* GaLa2NY in #123, neutral vacancy on the lanthanum sublattice (V_{La}), supercell size: 30 atoms: HSE DOS near EF (about ±0.4 eV) 0.401 states/eV per atom